DFT results

formula & case & theory & net unpaired spin inside the atomic Voronoi polyhedron [electrons] \\
\hline
diamond cubic silicon & Fe at an interstitial site, charge 0, spin 1, about Td symmetry, nucleus: Si with 4 Si at 2.34 to 2.38 Å and 1 Fe at 2.40 Å, 2.4 Å from the atom with the most spin, mean of 4 alike & DD-PBE0 on HSE06 geometries & 0.034 \\
4H-silicon carbide & Cu incorporated on the Si sublattice, 4H polytype, charge +1, spin 1, on the hexagonal site of Si, about C1 symmetry, nucleus: Si with 4 C at 1.87 to 1.89 Å, 1.87 Å from the atom with the most spin & r²SCAN on HSE06 geometries & 0.007 \\